{"compound": "cleavage of the scandium-nitrogen (Sc-N) bond of the ScN model cluster Sc(OH)F(H2O)-NHSc(OH)2(H2O) by H2O2 in water, the O-O bond of H2O2 remaining whole", "system": "microsolvated by 3 extra waters, 1 mol/L etchant, metal binds the entering ligand first", "method": "ωB97M-V/SMD//B3LYP-D4", "remark": "this method missed its lab check; includes the metal's uptake of water; the metal may hold too few waters; forms with a further bridge, which can be much lower, were left out", "relative electronic energy of the pre-reactive complex (separated reactants set to zero) [kJ mol⁻¹]": -159.5, "E_el(TS1) − E_el(separated reactants) for Sc–O bond formation with H transfer [kJ mol⁻¹]": -128.2, "electronic energy, with respect to the isolated reactants, of the intermediate with the bond unbroken and a new group other than H2O bound to the metal centre [kJ mol⁻¹]": -170.7, "electronic energy of TS2 (Sc-N bond cleavage and H transfer) relative to the separated reactants [kJ mol⁻¹]": -114.4, "product complex (PC) electronic energy relative to infinitely separated reactants [kJ mol⁻¹]": -215.9}
{"compound": "O_i near the a-SiO2/a-InGaZnO4 interface", "system": "in a-InGaZnO4 4.7 Å from interface 1, nearest neighbours 1 Ga + 1 In + 1 O when q = +2, 2 Ga + 2 In when q = -2", "method": "HSE06 hybrid DFT", "remark": "one site in one model; a metastable level; the glass itself may hold the carrier; the defect moves or rebonds away from this site; its depth differs with its charge; this method missed its lab check", "ε(+1/0) − E_VBM, a-InGaZnO4 [eV]": 0.86, "depth of the (+1/0) defect level below the conduction band edge of amorphous InGaZnO4 [eV]": 1.76, "ε(+1/0) − E_VBM, a-SiO2 [eV]": 1.22, "depth of the (+1/0) defect level below the conduction band edge of amorphous SiO2 [eV]": 6.26}
{"compound": "Ir", "space_group": "Fm-3m", "system": "Sn impurity on the (111) surface, Sn adsorbed at a threefold hcp site on the terrace, one every 8.1 Å along the step direction, unreconstructed (332) vicinal with 12.5 Å wide terraces and close-packed type-B steps (triangular microfacets)", "method": "DFT (PBEsol)", "height h above the ideal (unrelaxed) terrace [Å]": 2.12, "shortest Sn-Ir interatomic distance [Å]": 2.70}
{"compound": "rocksalt (RS) Zn0.67Mg0.33O supercell with 8.33 substitutional Na atoms per 100 cation sites and 4.17 compensating vacancies per 100 O sites", "system": "zero stress, one Zn28Mg16Na4O46 special quasirandom structure (SQS)", "method": "DFT (PBEsol)", "remark": "the same calculation in r2SCAN+rVV10 missed its lab check", "energy difference from the wurtzite phase, E − E_wurtzite [meV per formula unit]": 10.9}
{"compound": "ordered Mg0.75Cd0.25Te", "space_group": "P-43m", "system": "substitutional scandium impurity at the cadmium site, ordered alloy", "method": "r2SCAN+rVV10 with HSE06 band edges + a polaron self-interaction correction", "remark": "this method missed its lab check on levels", "zero-phonon transition energy for hole capture by the q = 0 defect [eV]": 1.90, "relaxation energy for hole capture in charge state 0 [eV]": 0.22, "mean phonon energy of the q → q + 1 hole-capture transition with q = 0 [meV]": 26, "HR factor S, lower limit (h⁺ capture, charge state 0)": 8.5, "classical hole capture barrier (q = 0) [eV]": 3.19, "emission FWHM at 300 K for hole capture in charge state 0 [eV]": 0.26}
{"compound": "copper interstitial close to the SiO2/Si3N4 interface", "system": "0.5 Å into the amorphous SiO2 from interface 2, bonded to 2 N + 2 O at charge +2, bonded to 1 N + 1 O + 2 Si at charge -1", "method": "r2SCAN meta-GGA", "remark": "one site in one model; not converged with the cell's size; its depth differs with its charge; the same calculation in HSE06 missed its lab check", "ε(+1/-1) − E_VBM, a-Si3N4 [eV]": 2.31}
{"compound": "TiSi2O6 with an amorphous structure", "system": "one H2O molecule, most stable site in a single supercell, center 2.14 Å from the nearest unperturbed host atom, shortest guest–host distance d(O–Ti) = 2.24 Å, static", "method": "r2SCAN+rVV10", "remark": "a learned potential made the glass; bonds of the glass change", "guest harm. vib. freq. (7th highest, glass fixed) [cm-1]": 270, "guest harm. vib. freq. (8th highest, glass fixed) [cm-1]": 170, "guest harm. vib. freq. (9th highest, glass fixed) [cm-1]": 120}
{"compound": "theta-Al2O3", "system": "fluorine–gallium complex (F_{O}–Ga_{Al}), most stable geometry for each charge state", "method": "HSE06 hybrid DFT", "remark": "not checked against measurements", "relaxation volume for q = -1, E_F at the VBM [Å^3]": 7.4, "relaxation volume at charge -1, Fermi level at the bottom of the conduction band [Å^3]": 0.1, "sensitivity of the defect formation energy to biaxial tensile strain in the (001) plane, charge state -1, electron chemical potential at the VBM [meV/%]": -136, "strain sensitivity of the charged-state formation energy at the VBM, q = -1, uniaxial tensile stress along [100], signed per unit tensile strain [meV/%]": -35}
{"compound": "strontium-doped Hf0.5Zr0.5O2 in the polar Pca2_1 phase, Sr on 3.12% of cation sites with compensating V_O on 1.56% of O sites", "system": "in-plane lattice fixed to the polar phase's (001) plane at -2% biaxial strain, most stable orientation of this phase, one Zr16Hf15SrO63 special quasirandom structure", "method": "r2SCAN meta-GGA", "remark": "not checked against measurements", "calculated VBM–CBM gap (counting any defect levels) [eV]": 4.16}
{"compound": "gas-phase dissociative ionization e⁻ + GeMe3(NCO) → GeMe2(NCO) + CH3⁺ + 2 e⁻", "method": "CCSD(T)//ωB97X-D3(BJ)", "remark": "not checked against measurements", "thermodynamic threshold energy at 0 K [eV]": 13.29}
{"compound": "2D heterojunction of monolayer ZrSe2 and polar α-In2Se3-structured monolayer Al2Se3", "system": "1×1 on 1×1 unit cells, mismatch taken up by the polar layer, its dipole directed away from ZrSe2, which is on the side with sixfold coordination", "method": "r2SCAN+rVV10", "remark": "not checked against measurements", "E_v(Γ) vs. top-surface vacuum level [eV]": -6.012, "wavefunction weight on layer 1 from the bottom at the valence band edge E_v [%]": 0.00, "wavefunction weight on layer 2 from the bottom at the valence band edge E_v [%]": 100, "vacuum-aligned CBM at M (top-side vacuum reference) [eV]": -5.192, "contribution of layer 1 from the bottom to the conduction band minimum [%]": 4, "contribution of layer 2 from the bottom to the conduction band minimum [%]": 96}
{"compound": "amorphous indium gallium zinc oxide with an atomic ratio of In:Ga:Zn = 2:1:1", "system": "O atom (neighbours Ga at 1.93 Å (which has 4 O), Zn at 1.95 Å (4 O), In at 2.14 Å (6 O); 2.53 Å from the defect) at an O vacancy holding one H (charge -1; as H on metal; the missing O was bonded to 1 In, 1 Ga and 1 Zn; nearest metals Zn at 1.5 Å, Ga at 1.8 Å, In at 2.0 Å, Ga at 2.7 Å and Zn at 3.5 Å)", "method": "r2SCAN ΔSCF", "remark": "not checked against measurements; a learned potential made the glass; the structure isn't a minimum in HSE06; it may ionize in a larger cell; metals trap two of the electrons, and in HSE06 such forms are almost never as stable as charge +1; without the cell's charged background, about 0.2 eV higher per unit of positive charge", "O 1s binding energy relative to the average for oxygen in the defect-free film [eV]": -0.62}
{"compound": "C_Si near the 4H-SiC(1-100)/SiO2 interface", "system": "4-coordinated site (all O) in amorphous SiO2, 1.3 Å away from interface 1", "method": "HSE06 hybrid DFT", "remark": "one site in one model; one charge is only metastable; this method missed its lab check", "E(+1/0) − E_V in terms of the 4H-SiC valence band edge [eV]": -0.37, "+1/0 transition level below the CBM of 4H-SiC [eV]": 3.51, "ε(+1/0) − E_VBM, a-SiO2 [eV]": 1.81, "depth of the (+1/0) defect level below the conduction band edge of amorphous SiO2 [eV]": 5.66}
{"compound": "orthorhombic (Pca2_1) Hf0.5Zr0.5O2(001) ferroelectric capacitor with O-terminated RuO2(100) electrodes at zero bias", "system": "8 cation planes thick, ordered alloy, rutile RuO2 strained to fit the film, abrupt single-domain model, polarization counted from cubic fluorite, with 1/2 H added for each outermost cation at its top interface, polarized away from the top interface", "method": "TASK on r2SCAN+rVV10 geometries", "remark": "the same calculation in HSE06 missed its lab check; sensitive to spin", "n-type SBH (polarization away from the interface) [eV]": 3.64, "electron Schottky barrier height with polarization pointing toward the interface [eV]": 2.42, "p-type Schottky barrier with polarisation pointing away from the interface [eV]": 1.68, "hole barrier height for polarization directed toward the interface [eV]": 2.90}
{"compound": "amorphous Ga-Zn oxide (Ga:Zn = 1:5)", "system": "Zn atom (bonded to 4 O; 3.79 Å from the defect) at interstitial H (charge -1; as H on metal; nearest metals Zn at 1.6 Å, Zn at 1.8 Å, Zn at 3.0 Å, Zn at 3.0 Å and Zn at 3.2 Å)", "method": "r2SCAN meta-GGA", "remark": "such values missed their lab check; a learned potential made the glass; usually not the lowest form at this charge", "C_Q (e²qQ/h) of ⁶⁷Zn [MHz]": 10.6, "EFG tensor asymmetry": 0.35}
{"compound": "amorphous In-Ga-O with In:Ga = 1:2", "system": "Ga atom (neighbours O at 1.81, 1.85 and 1.90 Å; H at 1.58 Å; nearest metal In at 2.95 Å; 1.58 Å from the defect) at an O vacancy holding one H (charge 0; as H on metal; the missing O was bonded to 1 In and 3 Ga; nearest metals Ga at 1.4 Å, Ga at 2.2 Å, In at 2.3 Å, Ga at 2.7 Å and Ga at 3.3 Å)", "method": "LAK on r2SCAN geometries", "remark": "not checked against measurements; a learned potential made the glass; it may ionize in a larger cell; the isotropic part lacks core polarization; this form is never the stable one in HSE06", "a_iso for ⁶⁹Ga [MHz]": 919, "gallium-69 principal hyperfine value of least magnitude [MHz]": 891, "principal value of A(⁶⁹Ga) with the second-largest magnitude [MHz]": 891, "principal ⁶⁹Ga hyperfine coupling constant of largest magnitude [MHz]": 977}
{"compound": "the gas-phase ligand exchange AlH(CH3CH(CH3)O)(CH3) + SiH4 → AlH2(CH3CH(CH3)O) + SiH3CH3", "method": "PW6B95-D3(BJ)//ωB97X-D3(BJ)", "remark": "not checked against measurements", "ΔH_r(T = 298 K) [kJ mol⁻¹]": 6.9}
{"compound": "otherwise clean Ge(001)-2×1", "system": "reaction SiH2CH3* → SiH(CH3)* + H* (decomposition of an adsorbed fragment; the group's H moves to a surface Ge atom that is two bonds from its site, and its Si atom bonds to a surface Ge atom that is two bonds from its site) at the two atoms of one dimer (Ge-SiH2CH3 and Ge-H), 2.56 nm² cell", "method": "r2SCAN+rVV10", "r(H-Ge), bond formed, in the product geometry [Å]": 1.55, "r(Si-Ge), bond formed, in the product geometry [Å]": 2.47}
{"compound": "gaseous FeBr2", "system": "name: iron dibromide", "method": "binary-encounter-Bethe (BEB) theory on Hartree-Fock orbitals with an ωB97M-V threshold", "remark": "not checked against measurements", "12 eV total electron ionisation (EI) cross-section [Å²]": 0.307}
{"compound": "β-Si3N4(0001) surface with 6.0 Cl atoms and 6.0 NH groups per nm²", "system": "etch step (*N)2(*NH)SiCl + HF(g) + HF(g) → (*N)(*NH)SiClF + *NH + HF(g) (HF breaking the Si-N back bond (to *N), with a second HF as the proton's relay), lateral cell size: 1.50 nm²", "method": "HSE06-D3(BJ)//r2SCAN+rVV10 with a CCSD(T) cluster correction", "remark": "not checked against measurements; a better way to the gas may need less", "desorption energy of the gas-phase product [eV]": 0.19}
{"compound": "clean (0001) surface of ruthenium", "system": "O atom (bonded to C and Ru, and to Ru of the surface; O-C 1.29 Å, O-Ru 2.12 Å, O-surface Ru 2.30 Å; one of 2 alike) of intact adsorbed Ru(acac)3, surface concentration Γ = 0.63 nm⁻²", "method": "r2SCAN on r2SCAN+rVV10 geometries", "remark": "partly dissociated, with a bond stretched by over 18%", "atoms-in-molecules (AIM) charge on O in the ground state [e]": -1.14, "q_Bader(O) with the core hole (hole charge included) [e]": -0.74, "core-hole-induced increase in the adsorbate's Bader electron count (overestimates CT)": 0.74}
{"compound": "the reaction Ti(N(CH3)2)3(Cp)* → Ti(N(CH3)2)2(Cp)* + N(CH3)2* on Si-terminated C54-TiSi2(111) precovered with 8.8 Cl per nm²", "system": "1.82 nm² cell", "method": "r2SCAN+rVV10//rev-vdW-DF2", "remark": "the same calculation in rev-vdW-DF2 missed its lab check on clean surfaces' barriers; the surface itself rearranges; the layer rearranges into a lower form than its reference; an adsorbed state may be short-lived; counts from the reactant's rearranged layer; the top may be too high, as its layer is in a higher form than the reactant's; may include a further rebuilding of the surface", "transition-state energy relative to the adsorbed reactant [eV]": 0.85}
{"compound": "Sc,V-codoped polar orthorhombic ZrO2 (Pca2₁) with 3.12% Sc and 3.12% V on the cation sites", "system": "zero stress, one Zr30ScVO64 SQS supercell, coherent switching path through the t-phase", "method": "DFT-LDA", "remark": "the same calculation in r2SCAN+rVV10 missed its lab check; probably an upper bound; real films switch at far lower fields", "ideal coercive field from the steepest point of the switching energy profile, forward [MV/cm]": 9.6, "intrinsic coercive field from the maximum slope of the switching path, backward [MV/cm]": 9.9}
{"compound": "Zr diffusion along the coincidence interface of Mo(001) with TiN(001)", "system": "matched at 8:9 surface cells, rotated by 45°, TiN strained by -0.7% and -0.7%", "method": "DFT (PBEsol)", "remark": "the same calculation in r2SCAN missed its lab check; an idealized interface", "migration energy of the Zr–vacancy pair on Mo sites along [010] [eV]": 2.26, "migration energy of the Zr–vacancy pair on Mo sites along [-100] [eV]": 2.26}